zinc-blende GaAs (space group F-43m), interstitial W, net spin 1 μB at charge +1 and 0 μB at charge 0 by DD-r²SCAN (remark: such values missed their lab check) => lattice relaxation energy in charge state +1, starting from the relaxed structure of charge state 0 0.18 eV, S (q = +1, from the q = 0 geometry) 14, effective mode energy in charge state +1, one-dimensional +1/0 configuration coordinate 12 meV, lattice relaxation energy in charge state 0, starting from the relaxed structure of charge state +1 0.18 eV, S (q = 0, from the q = +1 geometry) 12, effective mode energy in charge state 0, one-dimensional +1/0 configuration coordinate 14 meV
rutile TiO2 (space group P42/mnm), Tc on Ti's site, net spin 1 μB at charge +2 and 2 μB at charge +1 by HISS (remark: depends on the cell's size; such values missed their lab check) => lattice relaxation energy in charge state +2, starting from the relaxed structure of charge state +1 1.02 eV, S (q = +2, from the q = +1 geometry) 22, effective mode energy in charge state +2, one-dimensional +2/+1 configuration coordinate 39 meV, lattice relaxation energy in charge state +1, starting from the relaxed structure of charge state +2 1.08 eV, S (q = +1, from the q = +2 geometry) 26, effective mode energy in charge state +1, one-dimensional +2/+1 configuration coordinate 36 meV
monoclinic zirconium oxide (space group P21/c, No. 14), Pt on the Zr site, net magnetization 0 μB (q = -2), 1 μB (q = -3) by HISS (remark: one charge is never the lowest (negative U); such values missed their lab check) => lattice relaxation energy in charge state -2, starting from the relaxed structure of charge state -3 1.76 eV, S (q = -2, from the q = -3 geometry) 33, effective mode energy in charge state -2, one-dimensional -2/-3 configuration coordinate 50 meV, effective mode energy in charge state -3, one-dimensional -2/-3 configuration coordinate 40 meV
wurtzite ZnO (space group P63mc), Os on Zn's site, net spin 1 μB at charge +3 and 0 μB at charge +2 by HSE (remark: such values missed their lab check) => lattice relaxation energy in charge state +3, starting from the relaxed structure of charge state +2 0.83 eV, S (q = +3, from the q = +2 geometry) 23, effective mode energy in charge state +3, one-dimensional +3/+2 configuration coordinate 31 meV, lattice relaxation energy in charge state +2, starting from the relaxed structure of charge state +3 0.88 eV, S (q = +2, from the q = +3 geometry) 24, effective mode energy in charge state +2, one-dimensional +3/+2 configuration coordinate 32 meV
wurtzite gallium(III) nitride, complex of P on the N site and a Ga vacancy defect, net magnetization 0 μB (q = -1), 1 μB (q = -2) by HISS (remark: the same atoms are lower as another defect; a lower electronic state was found; such values missed their lab check) => lattice relaxation energy in charge state -1, starting from the relaxed structure of charge state -2 0.96 eV, S (q = -1, from the q = -2 geometry) 20, effective mode energy in charge state -1, one-dimensional -1/-2 configuration coordinate 45 meV, lattice relaxation energy in charge state -2, starting from the relaxed structure of charge state -1 1.57 eV, S (q = -2, from the q = -1 geometry) 51, effective mode energy in charge state -2, one-dimensional -1/-2 configuration coordinate 29 meV
diamond cubic elemental silicon (space group Fd-3m, No. 227), complex of a substitutional Au dopant and Na at an interstitial site, net magnetization 1 μB (q = +1), 0 μB (q = 0) by r²SCAN (remark: the spin is unsure; from an extrapolated curve; such values missed their lab check) => lattice relaxation energy in charge state +1, starting from the relaxed structure of charge state 0 0.10 eV, S (q = +1, from the q = 0 geometry) 4.8
4H-carborundum (space group P63mc, No. 186), complex of O on the C site and H at an interstitial site, hexagonal C site, spin moment 0 μB in charge state +3 and 1 μB in charge state +2 by HISS (remark: one charge is never the lowest (negative U); the pair isn't bound at some charges; such values missed their lab check) => lattice relaxation energy in charge state +3, starting from the relaxed structure of charge state +2 1.01 eV, lattice relaxation energy in charge state +2, starting from the relaxed structure of charge state +3 0.90 eV
low quartz (silicon dioxide), complex of C on the Si site and Ge on the Si site, net magnetization 1 μB (q = +1), 0 μB (q = 0) by HSE (remark: such values missed their lab check) => lattice relaxation energy in charge state 0, starting from the relaxed structure of charge state +1 2.95 eV
zinc-blende InP (space group F-43m), Ge on P's site, net spin 1 μB at charge 0 and 0 μB at charge -1 by DD-r²SCAN (remark: from an extrapolated curve; such values missed their lab check) => lattice relaxation energy in charge state 0, starting from the relaxed structure of charge state -1 0.14 eV, S (q = 0, from the q = -1 geometry) 9.1
diamond-cubic Ge (space group Fd-3m), As on Ge's site next to C on Ge's site, net spin 0 μB at charge +1 and 1 μB at charge 0 by DD-r²SCAN (remark: a lower electronic state was found; the pair isn't bound at some charges; from an extrapolated curve; such values missed their lab check) => lattice relaxation energy in charge state 0, starting from the relaxed structure of charge state +1 0.42 eV
alpha-aluminium oxide, complex of Si on the Al site and H at an interstitial site, total spin moment of 1 μB in the +1 charge state and 0 μB in the 0 charge state, with a metastable structure in the 0 charge state by HISS (remark: one charge is never the lowest (negative U); such values missed their lab check) => lattice relaxation energy in charge state +1, starting from the relaxed structure of charge state 0 2.70 eV, S (q = +1, from the q = 0 geometry) 47, effective mode energy in charge state +1, one-dimensional +1/0 configuration coordinate 54 meV, lattice relaxation energy in charge state 0, starting from the relaxed structure of charge state +1 2.61 eV, S (q = 0, from the q = +1 geometry) 44, effective mode energy in charge state 0, one-dimensional +1/0 configuration coordinate 54 meV
wurtzite AlN (space group P63mc), C on Al's site, net spin 0 μB at charge -1 and 1 μB at charge -2, in a metastable form at charge -1 by HSE (remark: it has rearranged away from the named sites; one charge is never the lowest (negative U); from an extrapolated curve; such values missed their lab check) => lattice relaxation energy in charge state -2, starting from the relaxed structure of charge state -1 2.65 eV
MgO (space group Fm-3m), Hg on Mg's site, net spin 1 μB at charge +1 and 0 μB at charge 0 by r²SCAN (remark: from an extrapolated curve; such values missed their lab check) => lattice relaxation energy in charge state +1, starting from the relaxed structure of charge state 0 0.82 eV, S (q = +1, from the q = 0 geometry) 12
hexagonal germanium oxide, Y on the Ge site, net magnetization 2 μB (q = +1), 1 μB (q = 0) by HISS (remark: it has rearranged away from the named sites; the same atoms are lower as another defect; the spin is unsure; such values missed their lab check) => lattice relaxation energy in charge state +1, starting from the relaxed structure of charge state 0 1.55 eV, lattice relaxation energy in charge state 0, starting from the relaxed structure of charge state +1 2.00 eV
bixbyite indium sesquioxide, Re on the In site, In site, CN = 6 (O), d_avg = 2.18 Å, M = 2 μB (q = +2), 3 μB (q = +1), metastable at q = +2 by DD-r²SCAN (remark: such values missed their lab check) => lattice relaxation energy in charge state +2, starting from the relaxed structure of charge state +1 0.96 eV, S (q = +2, from the q = +1 geometry) 18, effective mode energy in charge state +2, one-dimensional +2/+1 configuration coordinate 49 meV, lattice relaxation energy in charge state +1, starting from the relaxed structure of charge state +2 1.00 eV, S (q = +1, from the q = +2 geometry) 20, effective mode energy in charge state +1, one-dimensional +2/+1 configuration coordinate 47 meV
zinc-blende gallium(III) phosphide (space group F-43m, No. 216), Ag on the Ga site, net magnetization 1 μB (q = -1), 0 μB (q = -2) by DD-r²SCAN (remark: such values missed their lab check) => lattice relaxation energy in charge state -1, starting from the relaxed structure of charge state -2 0.13 eV, S (q = -1, from the q = -2 geometry) 6.4, effective mode energy in charge state -1, one-dimensional -1/-2 configuration coordinate 17 meV, lattice relaxation energy in charge state -2, starting from the relaxed structure of charge state -1 0.13 eV, S (q = -2, from the q = -1 geometry) 6.6, effective mode energy in charge state -2, one-dimensional -1/-2 configuration coordinate 18 meV
hafnium zirconate (space group Pc, No. 7), complex of W on the Hf site and H at an interstitial site, total spin moment of 2 μB in the -1 charge state and 1 μB in the -2 charge state, with a metastable structure in the -1 charge state by HISS (remark: such values missed their lab check) => lattice relaxation energy in charge state -1, starting from the relaxed structure of charge state -2 1.34 eV, S (q = -1, from the q = -2 geometry) 54, effective mode energy in charge state -1, one-dimensional -1/-2 configuration coordinate 21 meV, lattice relaxation energy in charge state -2, starting from the relaxed structure of charge state -1 1.31 eV, S (q = -2, from the q = -1 geometry) 44, effective mode energy in charge state -2, one-dimensional -1/-2 configuration coordinate 25 meV
CaF2 (space group Fm-3m), O on F's site, net spin 0 μB at charge +1 and 1 μB at charge 0 by DD-r²SCAN (remark: a lower electronic state was found; such values missed their lab check) => lattice relaxation energy in charge state +1, starting from the relaxed structure of charge state 0 3.98 eV, lattice relaxation energy in charge state 0, starting from the relaxed structure of charge state +1 6.47 eV
β-trisilicon tetranitride, complex of P on the Si site and a N vacancy defect, N site, CN = 3 (Si), d_avg = 1.74 Å, M = 0 μB (q = +2), 1 μB (q = +1) by HISS (remark: one charge is never the lowest (negative U); such values missed their lab check) => lattice relaxation energy in charge state +2, starting from the relaxed structure of charge state +1 2.10 eV, lattice relaxation energy in charge state +1, starting from the relaxed structure of charge state +2 1.00 eV
diamond (carbon), C self-interstitial, total spin moment of 1 μB in the -1 charge state and 0 μB in the -2 charge state, with a metastable structure in the -1 charge state by HISS (remark: such values missed their lab check) => lattice relaxation energy in charge state -1, starting from the relaxed structure of charge state -2 0.08 eV, S (q = -1, from the q = -2 geometry) 0.85, effective mode energy in charge state -1, one-dimensional -1/-2 configuration coordinate 92 meV, lattice relaxation energy in charge state -2, starting from the relaxed structure of charge state -1 0.08 eV, S (q = -2, from the q = -1 geometry) 0.83, effective mode energy in charge state -2, one-dimensional -1/-2 configuration coordinate 92 meV
monoclinic HfO2 (space group P21/c), Ti on Hf's site next to interstitial N, net spin 0 μB at charge +3 and 1 μB at charge +2, in a metastable form at charge +3 by r²SCAN (remark: such values missed their lab check) => lattice relaxation energy in charge state +3, starting from the relaxed structure of charge state +2 1.09 eV, S (q = +3, from the q = +2 geometry) 25, effective mode energy in charge state +3, one-dimensional +3/+2 configuration coordinate 37 meV, lattice relaxation energy in charge state +2, starting from the relaxed structure of charge state +3 1.27 eV, S (q = +2, from the q = +3 geometry) 29, effective mode energy in charge state +2, one-dimensional +3/+2 configuration coordinate 38 meV
zinc-blende SiGe (space group F-43m), B on Si's site next to a vacancy of Si, an ordered alloy, net spin 0 μB at charge +1 and 1 μB at charge 0 by r²SCAN (remark: the same atoms are lower as another defect; one charge would lose its carrier to a band; such values missed their lab check) => lattice relaxation energy in charge state +1, starting from the relaxed structure of charge state 0 0.05 eV, S (q = +1, from the q = 0 geometry) 4.9, effective mode energy in charge state +1, one-dimensional +1/0 configuration coordinate 11 meV, lattice relaxation energy in charge state 0, starting from the relaxed structure of charge state +1 0.06 eV, S (q = 0, from the q = +1 geometry) 5.1, effective mode energy in charge state 0, one-dimensional +1/0 configuration coordinate 11 meV
zinc-blende boron monophosphide, W at an interstitial site by HSE (remark: a lower state may be missing; unreliable, as a larger cell changes the relaxation energy greatly; this method missed its lab check on levels) => relaxation energy for electron capture in charge state +1 0.30 eV
cubic boron monoarsenide (space group F-43m, No. 216), Cu on the B site, net magnetization 2 μB (q = 0), 1 μB (q = -1) by HSE (remark: the spin is unsure; such values missed their lab check) => lattice relaxation energy in charge state 0, starting from the relaxed structure of charge state -1 0.09 eV, S (q = 0, from the q = -1 geometry) 4.0, effective mode energy in charge state 0, one-dimensional 0/-1 configuration coordinate 23 meV, lattice relaxation energy in charge state -1, starting from the relaxed structure of charge state 0 0.11 eV, S (q = -1, from the q = 0 geometry) 4.9, effective mode energy in charge state -1, one-dimensional 0/-1 configuration coordinate 23 meV